NbRe2 (P-3m1, #164) | r²SCAN | mean atomic volume: 15.7 A^3/atom